With rev-vdW-DF2, we obtain for Co(acac)3 adsorbed on Co/Si-terminated CoSi(100) precovered with 14.1 Si per nm² (1.56 nm² cell, acac: acetylacetonate) (remark: the surface itself rearranges) a smallest bond length between O of the adsorbate and Si of the surface of 1.79 angstrom, a smallest bond length between C of the adsorbate and Si of the surface of 1.97 angstrom, a r_max(C–C), adsorbate-internal bonds of 1.53 angstrom, a r_max(Co–O), adsorbate-internal bonds of 2.06 angstrom and a r_max(C–O), adsorbate-internal bonds of 1.50 angstrom.